Q: What does r2SCAN meta-GGA give for an O atom (bonded to 3 In and 1 Zn; 2.95 Å from the defect) at an O vacancy (charge +2; the missing O was bonded to 1 In and 3 Zn; nearest metals Zn at 1.9 Å, Zn at 2.1 Å, In at 2.6 Å, Zn at 2.9 Å and Ga at 3.3 Å) in melt-quenched amorphous InGaZnO4 (quench rate 270 K/ps) (remark: such values missed their lab check; a learned potential made the glass; includes a lasting rearrangement of the glass)?
A: The NQCC C_Q for ¹⁷O is -1.97 MHz and the η (EFG) is 0.59.